Simulation summary

InGaAl2P4 in Pmm2, ruthenium substitutional on gallium, 1 out of 4
functional: HSE06 hybrid DFT
remark: doubtful: it includes the strain energy of another functional's geometry
energy of substitution: 1.9 eV

La2Pt4Al3Sn in P-4m2, neutral vacant platinum site (site 1 of 3), vs. pure elements, 30 atoms/cell
functional: BEEF-vdW
formation energy E_f: 2.1 eV

AuAg4Al in Cmmm
functional: r2SCAN meta-GGA
cell volume per atom: 17 Å³/atom

MoRh2Zn in P4/mmm, (110) face, 5.9 Å slab
functional: DFT (PBEsol)
density of electronic states g(E) within roughly 0.2 eV on either side of the Fermi level: 1.072 states/eV per atom